First-principles data

otherwise hydrogen-covered germanium (110) face, band of the Ge-Si stretch of SiH3 bonded to Ge (one mode per cell) at the reacting site after the step SiH4(g) → SiH3* + H* (at two bonded surface atoms (bare Ge and bare Ge)), A_cell = 1.4 nm² by DFT-PBEsol (remark: the product may have lower forms) => harmonic frequency 332 1/cm
all-amorphous Al2O3-on-InGaZnO4 stack, O atom (bonded to 3 Al at 1.78 to 1.84 Å; 2.4 Å from the defect's centre; 5.3 Å into the amorphous Al2O3 from the interface) at an O vacancy (charge 0; 5.1 Å into the amorphous Al2O3 from the interface) in a stack by PBEsol ΔSCF on HSE06 geometries (remark: atoms' shifts narrowly missed their lab check; one small model of the interface; the band offset between the layers probably has the wrong sign) => O 1s core-electron binding energy shift (ΔCEBE), zeroed at the interior average of the amorphous InGaZnO4 film without the defect 0.60 eV, initial-state part of ΔEB(O 1s) w.r.t. the mean EB of interior sites in amorphous InGaZnO4 with the defect absent -0.46 eV, final-state relaxation component of the oxygen 1s photoemission shift from the average line inside the amorphous InGaZnO4 before the defect is introduced 1.06 eV
single gas-phase pair of neutral Rb and Re atoms, lowest-energy state found, with respect to the isolated atoms by scalar-relativistic Hartree-Fock (remark: not checked against measurements) => E_int at R = 0.35 Å 9425.6 eV, E_int at R = 0.4 Å 6475.0 eV, E_int at R = 0.45 Å 4569.6 eV, E_int at R = 0.5 Å 3254.6 eV, E_int at R = 0.6 Å 1708.5 eV, E_int at R = 0.7 Å 973.7 eV
gaseous OsS2, name: osmium disulfide by PBE0-D3(BJ)//ωB97X-D3(BJ) => electronic energy of the S = 2 state relative to the S = 1 state 0.40 eV
gas-phase dissociation YCl2(OiPr)⁻ → YCl(OiPr) + Cl⁻ by ωB97M-V//ωB97X-D3(BJ) (remark: not checked against measurements) => dissociation energy (T = 0 K) 2.78 eV
gaseous PH, name: phosphorus monohydride by ωB97M-V//ωB97X-D3(BJ) => contribution of phosphorus 3p atomic orbitals to the molecular orbital holding the excess electron in the relaxed anion 98 %, root-mean-square radius of the excess electron's orbital at the optimized anion geometry 1.8 Å
single gas-phase pair of neutral He and Sc atoms, lowest-energy state found, with respect to the isolated atoms by scalar-relativistic Hartree-Fock (remark: not checked against measurements) => E_int at R = 2 Å 0.791 eV, E_int at R = 2.2 Å 0.587 eV, E_int at R = 2.4 Å 0.444 eV, E_int at R = 2.6 Å 0.332 eV, E_int at R = 2.8 Å 0.243 eV, E_int at R = 3 Å 0.174 eV
thermal ALD of MoSi2 on Si-terminated tetragonal MoSi2(112) from MoO2Br2, then SiH3N(CH3)2, doses: 10 Pa for 2 s then 100 Pa for 10 s, with 5 s purges by a mean-field microkinetic model on optB88-vdW//rev-vdW-DF2 (worse than guessing on published processes) (remark: this model missed its lab check; some by-products' volatility is assumed; saturation is unsure, as dense layers rebuild the surface; no growth of MoSi2, with solid SiO2 favoured; that may be false, as this functional puts deposition too far uphill; not yet steady) => net growth per cycle of molybdenum at a deposition temperature of 300 °C 0.00 atoms/nm², net growth per cycle of silicon at a deposition temperature of 300 °C 0.00 atoms/nm²
gas-phase dissociative electron attachment e⁻ + SiCpMe2 → SiCpMe⁻ (rearranged) + CH3 by ωB97M-V//ωB97X-D3(BJ) (remark: not checked against measurements) => thermodynamic energy threshold E_thr at 0 K 1.82 eV
H2O adsorbed on the clean β-Ga2O3(010) surface, intact molecule, surface coverage 0.73 nm^-2 by HSE06-D3//r²SCAN+rVV10 (remark: the surface is metastable, as it has a lower form) => adsorption energy, defined as E(adsorbate/surface) − E(surface) − E(free adsorbate) -1.65 eV
a-InGaZnO4, In atom (bonded to 5 O; 3.04 Å from the defect) at an O vacancy holding one H (charge +1; as H on metal; the missing O was bonded to 1 In, 1 Ga and 2 Zn; nearest metals Ga at 2.0 Å, Zn at 2.2 Å, Zn at 2.4 Å, In at 3.0 Å and Ga at 3.1 Å) by LAK on r²SCAN geometries (remark: such values missed their lab check, which had only other elements; a learned potential made the glass) => C_Q(¹¹⁵In) -180 MHz
polar orthorhombic ZrO2 (space group 29) with a cation-site Ce fraction of 6.25%, zero stress, single Zr30Ce2O64 SQS, lowest-energy unconstrained switching path found, 32 f.u. reversed by r²SCAN+rVV10 (remark: not checked against measurements) => switching barrier Eb 31.3 meV per formula unit
Al-substituted Pbca HfO2 (6.25% of cation sites) carrying both compensating (1.56%) and uncompensated (1.56%) vacancies on the O sublattice, zero stress, one Hf30Al2O62 special quasirandom structure (SQS) by DFT (LDA) (remark: not checked against measurements) => energy above the polar orthorhombic phase (Pca2_1) 12.0 meV per formula unit
T2-molybdenum borosilicide, crystal structure from r2SCAN by HSE06 + Boltzmann transport with a constant mean free path (remark: the same calculation in r2SCAN missed its lab check) => nH(295 K) from the magnitude of the mean Hall coefficient 20.4 ×10²² cm⁻³, Hall mobility at 295 K normalized to a 1 nm mean free path 0.295 cm² V⁻¹ s⁻¹
a 3-layer stack of WS2 in AbA BaB AbA stacking, sites lettered from the bottom, anions in capitals by r²SCAN+rVV10 (remark: not checked against measurements) => avg. ESP at layer 2 atoms minus avg. ESP at layer 1 atoms (bottom-up numbering) 6.7 mV, net electron transfer from layer 1 to the overlying layer 2 -0.06 ×10¹² cm⁻², avg. ESP at layer 3 atoms minus avg. ESP at layer 2 atoms (bottom-up numbering) -6.7 mV, net electron transfer from layer 2 to the overlying layer 3 0.06 ×10¹² cm⁻²
the aqueous half-reaction [RuF(OH)(H2O)4]²⁺ + H⁺ + e⁻ ⇌ [RuF(H2O)5]²⁺ by LC-ωPBE-D3(BJ)/SMD//B3LYP-D4 with no outer waters (remark: the same calculation in ωB97M-V/SMD missed its lab check; the method's mean absolute error on like measurements is 0.44 V) => E⁰ vs. standard hydrogen electrode 1.51 V
antipolar orthorhombic (Pbca) Hf0.5Zr0.5O2 doped with 12.5 cat.% Fe, charge-compensated by oxygen vacancies on 3.12% of the O sites, zero stress, one Hf14Zr14Fe4O62 special quasirandom structure (SQS) by HSE06 on r²SCAN+rVV10 geometries (remark: not checked against measurements) => energy of the highest filled state with respect to the polar Pca2_1 phase's, with the anions as the alignment reference -0.22 eV, conduction-band offset relative to the polar Pca21 phase (anion-aligned) 0.03 eV
Cl-covered Pt(110) at a coverage of 4.6 Cl atoms/nm², starting from the clean surface, reaction 1/2 Cl2(g) → Cl(surface), A = 0.87 nm² per surface cell by r²SCAN+rVV10 (remark: this method missed its lab check; its electronic state is in doubt; r2SCAN+rVV10's magnetism here may be an artefact) => average reaction energy from zero to this coverage -2.18 eV, average reaction energy from 2.3 per nm² to this coverage -2.16 eV
the gas-phase reaction Si(nBu)(NMe2)3 → Si(NMe2)3 + nBu by CCSD(T)//PBE0-D3(BJ) => bond dissociation enthalpy (BDE) at 298 K 373.8 kJ/mol
gas-phase reaction BH2Et → BHEt + H by a collision-limit estimate on PBE0-D3(BJ) (remark: not checked against measurements) => upper-limit estimate of log10(k∞ / s⁻¹) at T = 200 °C -29.2, upper-limit estimate of log10(k∞ / s⁻¹) at T = 300 °C -21.1, upper-limit estimate of log10(k∞ / s⁻¹) at T = 400 °C -15.5
gas-phase dissociative ionization e⁻ + SiH3(dmae) → SiH2(dmae) + H⁺ + 2 e⁻, dmae: 2-dimethylaminoethoxo by PBE0-D3(BJ)//ωB97X-D3(BJ) (remark: not checked against measurements) => thermodynamic energy threshold E_thr at 0 K 17.24 eV
dissociation of adsorbed WOBr3 into adsorbed WBr3 and O on W(110) by harmonic transition-state theory on r²SCAN+rVV10//rev-vdW-DF2 (remark: the same calculation in rev-vdW-DF2 missed its lab check on barriers; a bond is so stretched that an adsorbate may be little more than its pieces; the barrier may be far too high, as the path may not begin at the reactant's lowest pose; no saddle, as the path falls straight to the products; a reactant or product has no intact minimum; further bonds break past the saddle) => base-10 logarithm of the forward reaction rate constant in s⁻¹ at 200 °C 8.6, base-10 logarithm of the forward reaction rate constant in s⁻¹ at 300 °C 9.3, base-10 logarithm of the forward reaction rate constant in s⁻¹ at 400 °C 9.8
zinc-blende SiGe, vacancy–F defect pair (Vac_Ge–F_i), an ordered alloy, charge -1, spin 1, about Cs symmetry, nucleus: Si with 1 F at 1.63 Å and 3 Si at 2.34 Å, part of the defect, 4.12 Å from the atom with the most spin by DD-PBE0 on HSE06 geometries => site spin magnetisation (Voronoi-cell integration) 0.003 electrons
asymmetric 53° grain boundary (-3 -15 1)/(-1 -15 3) in C49 ZrSi2 by DFT-r2SCAN (remark: a lower structure may exist) => V_exc per unit area 0.26 Å, minimum Si–Si separation 2.31 Å, shortest Si-Zr contact 2.60 Å, minimum Zr–Zr separation 3.02 Å
m-HfO2 (-111) slab in vacuum (P21/c, 8 cation layers), 4 O replaced by 2 F apiece on each surface per 44 Å² cell by r²SCAN+rVV10 (remark: not checked against measurements) => separation of cation layers 1 and 2 (layer 1 outermost, mean of the two faces) 3.307 Å, separation of cation layers 2 and 3 (layer 1 outermost, mean of the two faces) 3.136 Å, separation of cation layers 3 and 4 (layer 1 outermost, mean of the two faces) 3.138 Å, separation of cation layers 4 and 5 (layer 1 outermost, mean of the two faces) 3.136 Å
ruthenium monoaluminide in Pm-3m, step running along the [001] direction on the (110) facet, single-layer height, without reconstruction by r²SCAN+rVV10 on rescaled PBEsol geometries (remark: not checked against measurements; fitted to a few narrow terraces) => step-step repulsion strength A (energy per length A/w² at step spacing w) 725 meV Å
a-In–Ga–Zn–O with cation ratio In:Ga:Zn = 2:2:1, O atom (bonded to 2 In, 2 Ga and 1 Zn at 1.90 to 2.37 Å), non-defective cell, melt-quench realization 3 by HSE06 on r²SCAN geometries (remark: such values missed their lab check; a learned potential made the glass) => ¹⁷O NMR quadrupolar coupling parameter C_Q -2.40 MHz
CN(ad) → C(ad) + N(ad) on Ru(0001) (CN precoverage: 3.9 nm⁻²), lateral cell area: 1.02 nm² by harmonic transition-state theory on RPBE//rev-vdW-DF2 => base-10 logarithm of the forward reaction rate constant in s⁻¹ at 200 °C -4.7, base-10 logarithm of the forward reaction rate constant in s⁻¹ at 300 °C -1.7, base-10 logarithm of the forward reaction rate constant in s⁻¹ at 400 °C 0.3, log10 of the reverse reaction rate per site in s⁻¹ at unit coverages and 300 °C -3.4
Mo(110) slab with a NH3 adsorbate layer, lateral cell area: 1.12 nm² by harmonic free energies on optB88-vdW//rev-vdW-DF2 (remark: rough, and ignores reactions) => equilibrium coverage at 200 °C and 10 Pa NH3 0.0 per nm², equilibrium coverage at 300 °C and 10 Pa NH3 0.0 per nm², equilibrium coverage at 400 °C and 10 Pa NH3 0.0 per nm²
gaseous ScMe, name: methylscandium by ωB97X-D3(BJ) => Hirshfeld charge on Sc 0.26 e, charge on the methyl ligand from Hirshfeld population analysis -0.26 e
aqueous cleavage of the Hf-N bond of Hf(NH2)3-NHHf(NH2)3 (a cluster model of a nitrogen-rich nitride of Hf) by H2O2 (keeping its O-O bond), plus 3 explicit H2O, etchant conc. 1 M, route beginning with attachment of the incoming group to the metal by ωB97M-V/C-PCM//B3LYP-D4 (remark: this method missed its lab check; the change with temperature is unreliable; rough, as its top isn't a saddle; the metal has fewer neighbors than in many solids, so may react far more easily than its film; the metal may hold too few waters; ωB97M-V's barriers on metals are below measured ones; forms with a further bridge, which can be much lower, were left out) => log10 of the per-bond transition state theory rate in s⁻¹ at 80 °C in 1 M etchant 2.6
SiClI2 adsorbed on Si-terminated C49-TiSi2(021) (axes a < c < b) by optB88-vdW//rev-vdW-DF2 (remark: the same calculation in rev-vdW-DF2 missed its lab check; the surface itself rearranges; an adsorbate has partly split) => formation energy relative to HCl(g), SiH4(g), HI(g) and H2(g) -3.45 eV